Task: estimate the r2SCAN+D3(BJ) result for tantalum trisulfide (space group P2_1/m, No. 11).
Answer: average Ta-site bond length (8 nearest neighbors) 2.543 Å